First-principles data

formula	symmetry	functional	remark	enthalpy of formation [eV atom⁻¹]
BeZnSnPbBi4	#82	r²SCAN	-	0.13
Sr3TiAl2O9	P-3m1	rSCAN	doubtful: it includes the strain energy of another functional's geometry	-3.13
MgCrCl6	R-3	HSE	-	-1.23
Sr2InO3H	#107	DFT-LDA	doubtful: it includes the strain energy of another functional's geometry	-2.15